Calculated properties

Compound & Space group & System & Functional & Mean density of states in a window of roughly ±0.4 eV centred on EF [states/eV per atom] \\
\hline
V5Pd & C2/m & Pt(Pd), sublattice concentration 1/4 & HSEsol & 0.622 \\